| Formula | System | Theory | Remark | Result |
|---|---|---|---|---|
| Zr(SH)2⁻ formation through loss of neutral SH in DEA to gaseous Zr(SH)3 | - | B2GP-PLYP-D3(BJ)//ωB97X-D3(BJ) | not checked against measurements | thermochemical reaction threshold ΔE(0 K) 2.62 eV |
| polar orthorhombic Hf0.5Zr0.5O2 whose cation sites are 3.12% Gd and 3.12% Ga, with 1.56% of the O sites vacant to compensate | no applied stress, random alloy modelled by one Hf15Zr15GdGaO63 SQS, single-domain, axis convention: 1 the longest axis, 3 parallel to P on the fluorite-referenced branch | LDA | not checked against measurements | second-order elastic constant C11 373 GPa; second-order elastic constant C22 402 GPa; second-order elastic constant C33 393 GPa; second-order elastic constant C23 141 GPa; second-order elastic constant C13 128 GPa; second-order elastic constant C12 166 GPa |